Formula, Space group, Case, Theory, Remark, Result
"initially bare rutile GeO2(110), after adsorbing 2.8 HCl per nm²", -, 1.07 nm² cell, RPBE//r2SCAN+rVV10, sensitive to the slab's thickness, shift of the vacuum level from the unmodified surface (against the potential deep in the slab) -0.17 eV
N on O's site near the interface of Al2SiO5 on GaN(0001), -, "0.8 Å into the amorphous Al2SiO5 from interface 1, the Ga face, (0001), of GaN against Al2SiO5, at a site bonded to 2 Al + 1 Ga, Fermi level at the VBM of GaN, against N2 molecules and O2 molecules", HISS, one site in one model; not checked against measurements, formation energy (charge 0) 5.05 eV; formation energy (charge -1) 7.70 eV
a-HfSiO4, -, "reaction Hf-O + CH3OH → Hf-OCH3 + H-O of one molecule with one Hf-O bond, at one 2.19 Å bond picked as typical, with the attacked Hf bonded to 7 O, and the leaving O to 1 Si and 2 Hf at angles of 87° and 136° to the bond", transition-state theory on r2SCAN+rVV10, "not checked against measurements; a learned potential made the glass; other bonds change too; includes the molecule's move from another atom, where it may react more easily; the attacked bond doesn't fully break; no tunnelling or back reaction", "log10 of the prefactor in s⁻¹ (including the zero-point term, 25 °C) 13.9; log10 of the prefactor in s⁻¹ (including the zero-point term, 400 °C) 12.8; log10 of the prefactor in s⁻¹ (including the zero-point term, 900 °C) 12.5"
bare (0001) face of beta-Si3N4, -, "O atom (bonded to C, and to Si of the surface; O-C 1.33 Å, O-surface Si 1.71 Å; one of 2 alike) of intact adsorbed dicobalt hexacarbonyl tert-butylacetylene, coverage 0.67 per nm²", r2SCAN ΔSCF on r2SCAN+rVV10 geometries, "not checked against measurements; the surface is metastable, as it has a lower form; partly dissociated, with a bond stretched by over 18%; at best metastable, as a reacted form is lower; a bond of the surface opens", initial-state part of the O 1s shift (relative to O bonded to C in gaseous CCTBA) -0.77 eV
HfZrO4, Pc, "Sr atom occupying a Hf lattice site paired with an O monovacancy (Sr_Hf–V_O), polar orthorhombic phase, Hf and Zr in alternate (001) planes, charge 0, on the O site with 2 Hf at 2.04 to 2.13 Å and 1 Zr at 2.17 Å", r²SCAN, such values missed their lab check, initial-state O 1s binding-energy shift from the perfect crystal (one atom 3.7 Å from the defect's centre) 0.05 eV; initial-state O 1s binding-energy shift from the perfect crystal (one atom 4.8 Å from the defect's centre) 0.32 eV
a-InZnO (In:Zn = 1:3), -, "In atom (neighbours O at 2.09, 2.12, 2.22 and 2.31 Å; H at 1.75 Å; nearest metal In at 3.13 Å; 1.75 Å from the defect) at an O vacancy holding two H (charge +2; as one H on metal and a hydroxyl; the missing O was bonded to 3 In and 1 Zn; nearest metals Zn at 1.7 Å, In at 2.0 Å, In at 2.6 Å, In at 3.0 Å and In at 3.6 Å)", LAK ΔSCF on r2SCAN geometries, "not checked against measurements; a learned potential made the glass; without the cell's charged background, about 0.2 eV higher per unit of positive charge", core-level In 3d binding-energy shift (relative to its element's mean in the defect-free film) -0.01 eV
a-GaZnO (Ga:Zn = 1:5), -, "Zn atom (bonded to 4 O; 3.44 Å from the defect) at an O vacancy holding two H (charge +2; as one H on metal and a hydroxyl; the missing O was bonded to 1 Ga and 3 Zn; nearest metals Ga at 1.7 Å, Zn at 2.1 Å, Zn at 2.1 Å, Zn at 2.3 Å and Zn at 3.4 Å)", LAK on r2SCAN geometries, "such values missed their lab check; a learned potential made the glass; the sign means little, as η is near 1", quadrupole coupling C_Q of ⁶⁷Zn -14.6 MHz
(0001)-oriented hexagonal La2O3 with a hydroxylated surface carrying 10.0 OH sites per nm², -, "O atom (in C3H8AlO2; bonded to H and Al; accepting an H bond from O) of the adsorbed product of the step O-AlMe(OiPr)* + H2O → O-Al(OH)(OiPr)* + CH4 (earlier: AlMe2(OiPr) monomer binds at O-H and loses Me as CH4), coverage 0.83 per nm²", r2SCAN+rVV10, "one of several forms of this termination; the surface is metastable, as it has a lower form; the product may have lower forms", bond length O-H 0.96 Å; bond length O-Al 1.74 Å; hydrogen-bond length from H to its acceptor (accepted from O) 2.00 Å; height above the adsorbate-free surface's top heavy atom 1.9 Å
monoclinic HfO2, P21/c, "Lu on Hf's site next to S on O's site, charge +3, at a 3-fold site of O, C1 symmetry, local vibrational mode: the highest of 2, mainly a stretch of O-S", HSE06 at r2SCAN's lattice, "its lab check passed, but had no case like this", harmonic wavenumber 933 cm-1
clean Cu(100) surface, -, "surface Cu atom (bonded to 8 Cu, and to Cl and Mo of the adsorbate; level with the adsorbate-free surface's top heavy atom) beside intact adsorbed MoO2Cl2, coverage 0.99 per nm²", PBEsol ΔSCF on r2SCAN+rVV10 geometries, "its lab check passed, but had no case like this; at best metastable, as a reacted form is lower", "core-level Cu 2p3/2 binding energy (from the Fermi level, calibrated to one measured line) 932.76 eV; core-level Cu 2p3/2 binding-energy shift (relative to the substrate's own line) -0.05 eV"
missing O atom near the interface of noncrystalline SiO2 with the β-Ga2O3(-201) surface, -, "1.3 Å into the amorphous SiO2 from interface 2, at a site bonded to 2 Si", HISS, one site in one model; shallow levels aren't counted, stable charge with the Fermi level at the VBM of β-Ga2O3 2 e; stable charge with the Fermi level at the CBM of β-Ga2O3 0.00 e
C, Fd-3m, "interstitial C next to interstitial C, charge 0, C1 symmetry, local vibrational mode: the 2nd highest of 5 found about its light atoms", PBEsol at r2SCAN's lattice, "the defect has a further local mode, which wasn't calculated", harmonic wavenumber 1838 cm-1
bare Cu2O(111), -, "reaction CuCl(CO)* + CO(g) → CuCl(CO)2* at a top Cu atom (originally bonded to 1 O), 1.24 nm² cell", r2SCAN+rVV10, not checked against measurements; a state may be metastable; its electronic state is in doubt, reaction energy of the ligand's uptake -0.94 eV
low-cristobalite SiO2(101) (single-silanol coverage: 4.9 nm⁻²), -, "band of the Si-O stretch of O bonded to Hf and Si (mixed with the Hf-O stretch of O bonded to Hf and Si; one mode per cell) at the reacting site before the step O-Hf(C5H5)2Cl* + H2O → O-Hf(C5H5)2(OH)* + HCl (earlier: HfCp2Cl2 binds at O-H and loses Cl as HCl), 1.6 nm² cell", GGA-PBEsol, -, mean length of the stretching bonds 1.614 Å
amorphous 1:3:6 indium-gallium-zinc oxide, -, "In atom (with a share of the trapped electrons; neighbours O at 2.06, 2.13 and 2.15 Å; nearest metal In at 2.84 Å; 3.14 Å from the defect) at interstitial H (charge -1; as a hydroxyl; nearest metals Zn at 2.5 Å, Zn at 2.6 Å, In at 2.7 Å, In at 2.8 Å and In at 3.1 Å)", r²SCAN, "a learned potential made the glass; metals trap two of the electrons, and in HSE06 such forms are almost never as stable as charge +1", gain of s electrons in the atom's sphere (relative to the same atom without the defect) 0.14
metathesis reaction Ti(CH3)Cl3 + Zn(C2H5)2 → Ti(C2H5)(CH3)Cl2 + Zn(C2H5)Cl in the gas phase, -, -, ωB97X-D3(BJ), -, reaction entropy at 298 K and 1 bar 10.9 J/(mol K); zero-point contribution to the reaction enthalpy -2.7 kJ/mol